Calculated properties

Task: estimate the LAK on r²SCAN geometries result for an O atom (bonded to 2 Ga and 1 Zn; 3.94 Å from the defect) at interstitial H (charge +1; as a hydroxyl; nearest metals Ga at 2.5 Å, Ga at 2.5 Å, Ga at 2.8 Å, Zn at 3.1 Å and Zn at 3.3 Å) in amorphous Ga-Zn mixed oxide with a molar Ga-to-Zn ratio of 5:1 (remark: such values missed their lab check; a learned potential made the glass).
Answer: quadrupole coupling C_Q of ¹⁷O 6.23 MHz

Task: estimate the LAK on r²SCAN geometries result for an O atom (neighbours Ga at 1.83 Å (which has 4 O), Zn at 2.06 Å (4 O), In at 2.07 Å (5 O); 3.84 Å from the defect) at an O vacancy holding one H (charge -1; as H on metal; the missing O was bonded to 3 In; nearest metals In at 1.9 Å, In at 2.2 Å, In at 2.2 Å, Zn at 3.5 Å and Zn at 3.5 Å) in amorphous 3:1:2 indium-gallium-zinc oxide (remark: such values missed their lab check; a learned potential made the glass; it may ionize in a larger cell; metals trap two of the electrons, and in HSE06 such forms are almost never as stable as charge +1; includes a lasting rearrangement of the glass).
Answer: quadrupole coupling C_Q of ¹⁷O 3.82 MHz and field-gradient asymmetry η 0.52

Task: estimate the DFT (r2SCAN) result for an O atom (bonded to 2 Ga and 1 Zn at 1.85 to 1.99 Å) in amorphous Ga-Zn mixed oxide with a molar Ga-to-Zn ratio of 1:1 (defect-free, melt-quenched sample 6) (remark: such values missed their lab check; a learned potential made the glass).
Answer: quadrupole coupling C_Q of ¹⁷O 4.74 MHz and field-gradient asymmetry η 0.34

Q: What does LAK on r²SCAN geometries give for an O atom (bonded to 1 In and 4 Zn; to 1 In and 3 Zn without the defect; 3.79 Å from the defect) at an O vacancy holding one H (charge +1; as H on metal; the missing O was bonded to 3 In and 2 Zn; nearest metals Zn at 1.9 Å, In at 2.1 Å, In at 2.5 Å, In at 2.7 Å and Zn at 2.7 Å) in amorphous In-Zn oxide (In:Zn = 1:2) (remark: such values missed their lab check; a learned potential made the glass)?
A: The quadrupole coupling C_Q of ¹⁷O is 2.00 MHz.

Task: estimate the HSE06 on r²SCAN geometries result for an O atom (bonded to 4 Zn; to 3 Zn without the defect; 2.68 Å from the defect) at interstitial H (charge -1; as H on metal; nearest metals Zn at 1.7 Å, Zn at 1.7 Å, Zn at 2.2 Å, Zn at 2.8 Å and Zn at 3.4 Å) in amorphous Ga-Zn mixed oxide with a molar Ga-to-Zn ratio of 1:5 (remark: such values missed their lab check; a learned potential made the glass; usually not the lowest form at this charge).
Answer: quadrupole coupling C_Q of ¹⁷O 2.55 MHz

Q: What does DFT (r2SCAN) give for an O atom (bonded to 3 In; 3.86 Å from the defect) at an O vacancy with one H 3.3 Å away (charge -1; as H on metal; the missing O was bonded to 3 In; the metals nearest to the vacant site are In at 1.4 Å, In at 1.9 Å, In at 2.3 Å, In at 3.1 Å and In at 3.8 Å) in glassy In₂O₃ (remark: such values missed their lab check; a learned potential made the glass; metals trap two of the electrons, and in HSE06 such forms are almost never as stable as charge +1)?
A: The quadrupole coupling C_Q of ¹⁷O is 4.01 MHz and the field-gradient asymmetry η is 0.27.

Q: What does HSE06 on r²SCAN geometries give for an O atom (bonded to 1 In and 2 Ga; 3.04 Å from the defect) at an O vacancy with one H 2.3 Å away (charge -1; as H on metal; the missing O was bonded to 3 In and 1 Ga; the metals nearest to the vacant site are In at 1.9 Å, In at 1.9 Å, Ga at 2.1 Å, In at 2.6 Å and Ga at 3.6 Å) in glassy InGaZnO₄ (remark: such values missed their lab check; a learned potential made the glass; it may ionize in a larger cell; metals trap two of the electrons, and in HSE06 such forms are almost never as stable as charge +1)?
A: The quadrupole coupling C_Q of ¹⁷O is 6.15 MHz.

Q: What does DFT (r2SCAN) give for an O atom (bonded to 2 Ga and 1 Zn at 1.84 to 1.97 Å) in amorphous 1:3:6 indium-gallium-zinc oxide (defect-free, melt-quenched sample 7) (remark: such values missed their lab check; a learned potential made the glass)?
A: The quadrupole coupling C_Q of ¹⁷O is 5.32 MHz and the field-gradient asymmetry η is 0.50.

Q: What does HSE06 on r²SCAN geometries give for an O atom (bonded to 2 In and 1 Ga at 1.84 to 2.17 Å) in amorphous 2:1:3 indium-gallium-zinc oxide (defect-free, melt-quenched sample 6) (remark: such values missed their lab check; a learned potential made the glass)?
A: The quadrupole coupling C_Q of ¹⁷O is 4.71 MHz.

Task: estimate the LAK on r²SCAN geometries result for an O atom (neighbours Ga at 1.81 Å (which has 4 O), In at 2.07 Å (4 O), In at 2.42 Å (6 O); 2.03 Å from the defect) at an O vacancy (charge +2; the missing O was bonded to 1 In and 2 Ga; nearest metals Ga at 2.0 Å, In at 2.4 Å, Ga at 3.0 Å, Ga at 3.1 Å and Ga at 3.2 Å) in amorphous 1:2:1 indium-gallium-zinc oxide (remark: such values missed their lab check; a learned potential made the glass).
Answer: quadrupole coupling C_Q of ¹⁷O 5.75 MHz and field-gradient asymmetry η 0.37

Task: estimate the DFT (r2SCAN) result for an O atom (bonded to 3 Ga; 3.46 Å from the defect) at interstitial H (charge +1; as a hydroxyl; nearest metals Ga at 2.4 Å, Ga at 2.5 Å, Ga at 2.6 Å, Ga at 3.0 Å and Ga at 3.4 Å) in amorphous In-Ga oxide (In:Ga = 1:5) (remark: such values missed their lab check; a learned potential made the glass).
Answer: quadrupole coupling C_Q of ¹⁷O 5.66 MHz and field-gradient asymmetry η 0.34

Q: What does DFT (r2SCAN) give for an O atom (bonded to 1 In and 2 Ga; 2.80 Å from the defect) at interstitial H (charge +1; as a hydroxyl; nearest metals In at 2.5 Å, Ga at 2.6 Å, In at 2.7 Å, In at 2.7 Å and In at 2.7 Å) in amorphous 3:1:1 indium-gallium-zinc oxide (remark: such values missed their lab check; a learned potential made the glass)?
A: The quadrupole coupling C_Q of ¹⁷O is 5.11 MHz and the field-gradient asymmetry η is 0.42.

Q: What does HSE06 on r²SCAN geometries give for an O atom (bonded to 2 In and 1 Ga at 1.85 to 2.16 Å) in amorphous In-Ga mixed oxide with a molar In-to-Ga ratio of 2:1 (defect-free, melt-quenched sample 6) (remark: such values missed their lab check; a learned potential made the glass)?
A: The quadrupole coupling C_Q of ¹⁷O is 4.96 MHz.

Q: What does LAK on r²SCAN geometries give for an O atom (bonded to 1 In, 1 Ga and 1 Zn; 2.51 Å from the defect) at an O vacancy holding one H (charge +1; as H on metal; the missing O was bonded to 1 In and 2 Ga; nearest metals Ga at 1.7 Å, Ga at 2.2 Å, In at 2.3 Å, In at 3.0 Å and Zn at 3.4 Å) in amorphous 2:1:1 indium-gallium-zinc oxide (remark: such values missed their lab check; a learned potential made the glass)?
A: The quadrupole coupling C_Q of ¹⁷O is -2.88 MHz.

Task: estimate the HSE06 on r²SCAN geometries result for an O atom (bonded to 1 In and 3 Zn; 3.87 Å from the defect) at interstitial H (charge -1; as a hydroxyl; nearest metals Zn at 2.5 Å, In at 2.5 Å, Zn at 2.5 Å, In at 2.9 Å and Zn at 3.1 Å) in amorphous In-Zn oxide (In:Zn = 2:1) (remark: such values missed their lab check; a learned potential made the glass; it may ionize in a larger cell; metals trap two of the electrons, and in HSE06 such forms are almost never as stable as charge +1).
Answer: quadrupole coupling C_Q of ¹⁷O 2.08 MHz

Q: What does LAK on r²SCAN geometries give for an O atom (bonded to 3 Ga; 3.45 Å from the defect) at an O vacancy holding one H (charge -1; as H on metal; the missing O was bonded to 2 Ga and 1 Zn; nearest metals Ga at 1.6 Å, Zn at 1.8 Å, Ga at 3.1 Å, Zn at 3.4 Å and Ga at 3.5 Å) in amorphous Ga-Zn oxide (Ga:Zn = 2:1) (remark: such values missed their lab check; a learned potential made the glass; metals trap two of the electrons)?
A: The quadrupole coupling C_Q of ¹⁷O is 5.55 MHz.

Q: What does DFT (r2SCAN) give for an O atom (bonded to 1 In, 1 Ga and 1 Zn at 1.80 to 2.10 Å) (the lower in coupling of 2 such) in amorphous 1:1:2 indium-gallium-zinc oxide (defect-free, melt-quenched sample 8) (remark: such values missed their lab check; a learned potential made the glass)?
A: The quadrupole coupling C_Q of ¹⁷O is 4.43 MHz and the field-gradient asymmetry η is 0.47.

Task: estimate the LAK on r²SCAN geometries result for an O atom (bonded to 4 Zn; 3.36 Å from the defect) at interstitial H (charge +1; as a hydroxyl; nearest metals Zn at 2.3 Å, Zn at 2.4 Å, Zn at 2.5 Å, Zn at 2.6 Å and Zn at 3.1 Å) in amorphous In-Zn oxide (In:Zn = 1:5) (remark: such values missed their lab check; a learned potential made the glass; the sign means little, as η is near 1).
Answer: quadrupole coupling C_Q of ¹⁷O -1.97 MHz

Task: estimate the DFT (r2SCAN) result for an O atom (bonded to 2 In and 2 Zn; 3.47 Å from the defect) at interstitial H (charge -1; as a hydroxyl; nearest metals Zn at 2.5 Å, Zn at 2.6 Å, Zn at 2.7 Å, In at 2.9 Å and Zn at 3.2 Å) in amorphous In-Zn mixed oxide with a molar In-to-Zn ratio of 1:1 (remark: such values missed their lab check; a learned potential made the glass; it may ionize in a larger cell; metals trap two of the electrons, and in HSE06 such forms are almost never as stable as charge +1).
Answer: quadrupole coupling C_Q of ¹⁷O -1.74 MHz and field-gradient asymmetry η 0.76

Task: estimate the HSE06 on r²SCAN geometries result for an O atom (bonded to 3 In; 3.10 Å from the defect) at an O vacancy (charge +2; the missing O was bonded to 3 In; nearest metals In at 2.5 Å, In at 2.6 Å, In at 2.6 Å, In at 3.4 Å and In at 3.4 Å) in amorphous In-Zn mixed oxide with a molar In-to-Zn ratio of 5:1 (remark: such values missed their lab check; a learned potential made the glass).
Answer: quadrupole coupling C_Q of ¹⁷O 6.25 MHz

Q: What does HSE06 on r²SCAN geometries give for an O atom (bonded to 1 Ga and 3 Zn; 2.76 Å from the defect) at an O vacancy holding two H (charge 0; as one H on metal and a hydroxyl; the missing O was bonded to 2 In and 1 Ga; nearest metals Ga at 1.9 Å, In at 2.3 Å, In at 2.5 Å, Zn at 3.2 Å and Zn at 3.8 Å) in amorphous 5:1:6 indium-gallium-zinc oxide (remark: such values missed their lab check; a learned potential made the glass; it may ionize in a larger cell)?
A: The quadrupole coupling C_Q of ¹⁷O is 2.40 MHz.

Task: estimate the HSE06 on r²SCAN geometries result for an O atom (bonded to 3 Ga at 1.84 to 1.90 Å) in amorphous In-Ga mixed oxide with a molar In-to-Ga ratio of 1:2 (defect-free, melt-quenched sample 5) (remark: such values missed their lab check; a learned potential made the glass).
Answer: quadrupole coupling C_Q of ¹⁷O 6.97 MHz

Task: estimate the LAK on r²SCAN geometries result for an O atom (bonded to 1 Ga and 2 Zn; 3.31 Å from the defect) at an O vacancy holding one H (charge +1; as H on metal; the missing O was bonded to 2 In, 1 Ga and 1 Zn; nearest metals In at 2.0 Å, In at 2.1 Å, Ga at 2.7 Å, Zn at 2.9 Å and Zn at 3.0 Å) in amorphous 3:2:1 indium-gallium-zinc oxide (remark: such values missed their lab check; a learned potential made the glass).
Answer: quadrupole coupling C_Q of ¹⁷O 4.71 MHz

Q: What does LAK on r²SCAN geometries give for an O atom (bonded to 4 In; 3.68 Å from the defect) at interstitial H (charge -1; as a hydroxyl; nearest metals In at 2.3 Å, Ga at 2.5 Å, Ga at 2.6 Å, Ga at 2.7 Å and Zn at 3.0 Å) in amorphous 2:3:1 indium-gallium-zinc oxide (remark: such values missed their lab check; a learned potential made the glass; metals trap two of the electrons, and in HSE06 such forms are almost never as stable as charge +1; includes a lasting rearrangement of the glass)?
A: The quadrupole coupling C_Q of ¹⁷O is -1.79 MHz.

Q: What does LAK on r²SCAN geometries give for an O atom (bonded to 2 In and 2 Ga; to 1 In and 2 Ga without the defect; 3.49 Å from the defect) at an O vacancy (charge 0; the missing O was bonded to 1 In and 2 Ga; nearest metals In at 1.3 Å, Ga at 1.6 Å, In at 3.5 Å, Ga at 3.5 Å and Ga at 3.5 Å) in amorphous In-Ga oxide (In:Ga = 1:1) (remark: such values missed their lab check; a learned potential made the glass; includes a lasting rearrangement of the glass; the sign means little, as η is near 1)?
A: The quadrupole coupling C_Q of ¹⁷O is 2.57 MHz.

Task: estimate the DFT (r2SCAN) result for an O atom (bonded to 1 In and 2 Ga; 2.58 Å from the defect) at interstitial H (charge -1; as H on metal; nearest metals Ga at 1.5 Å, Ga at 2.6 Å, Ga at 2.6 Å, In at 2.9 Å and Zn at 3.2 Å) in amorphous 1:4:1 indium-gallium-zinc oxide (remark: such values missed their lab check; a learned potential made the glass; usually not the lowest form at this charge; includes a lasting rearrangement of the glass).
Answer: quadrupole coupling C_Q of ¹⁷O 5.24 MHz and field-gradient asymmetry η 0.35

Task: estimate the DFT (r2SCAN) result for an O atom (bonded to 2 Ga and 1 Zn; 2.76 Å from the defect) at interstitial H (charge -1; as H on metal; nearest metals In at 1.9 Å, Ga at 1.9 Å, Zn at 2.0 Å, Ga at 3.1 Å and Ga at 3.3 Å) in amorphous 1:3:2 indium-gallium-zinc oxide (remark: such values missed their lab check; a learned potential made the glass; usually not the lowest form at this charge).
Answer: quadrupole coupling C_Q of ¹⁷O 5.05 MHz and field-gradient asymmetry η 0.83

Q: What does HSE06 on r²SCAN geometries give for an O atom (bonded to 3 Ga; 3.81 Å from the defect) at an O vacancy holding two H (charge +2; as one H on metal and a hydroxyl; the missing O was bonded to 3 Ga; nearest metals Ga at 1.8 Å, Ga at 1.9 Å, Ga at 2.3 Å, Ga at 3.0 Å and Ga at 3.7 Å) in glassy Ga₂O₃ (remark: such values missed their lab check; a learned potential made the glass)?
A: The quadrupole coupling C_Q of ¹⁷O is 6.61 MHz.

Task: estimate the LAK on r²SCAN geometries result for an O atom (bonded to 1 Ga and 3 Zn; 3.42 Å from the defect) at an O vacancy holding one H (charge +1; as H on metal; the missing O was bonded to 1 Ga and 2 Zn; nearest metals Ga at 1.7 Å, Zn at 1.9 Å, Zn at 3.3 Å, Zn at 3.3 Å and Ga at 3.3 Å) in amorphous Ga-Zn mixed oxide with a molar Ga-to-Zn ratio of 1:2 (remark: such values missed their lab check; a learned potential made the glass).
Answer: quadrupole coupling C_Q of ¹⁷O 3.50 MHz

Q: What does LAK on r²SCAN geometries give for an O atom (bonded to 4 In; 3.13 Å from the defect) at an O vacancy holding one H (charge +1; as H on metal; the missing O was bonded to 4 In; nearest metals In at 2.1 Å, In at 2.2 Å, In at 2.3 Å, In at 2.8 Å and In at 3.8 Å) in amorphous 4:1:1 indium-gallium-zinc oxide (remark: such values missed their lab check; a learned potential made the glass; the sign means little, as η is near 1)?
A: The quadrupole coupling C_Q of ¹⁷O is 2.50 MHz.

Task: estimate the DFT (r2SCAN) result for an O atom (bonded to 3 In and 1 Zn; 2.94 Å from the defect) at an O vacancy holding one H (charge +1; as H on metal; the missing O was bonded to 2 In and 2 Zn; nearest metals Zn at 1.8 Å, In at 2.2 Å, In at 2.2 Å, Zn at 2.9 Å and Zn at 3.5 Å) in amorphous 5:1:3 indium-gallium-zinc oxide (remark: such values missed their lab check; a learned potential made the glass).
Answer: quadrupole coupling C_Q of ¹⁷O 2.71 MHz and field-gradient asymmetry η 0.84